First-principles data

r2SCAN meta-GGA run on In3GaS4 (space group R3m) finished: weight loss as sulfur in the first decomposition step = 17.7 %
r2SCAN+rVV10 run on BaLu2S4 (space group Amm2) finished: weight loss as sulfur in the first decomposition step = 5.2 %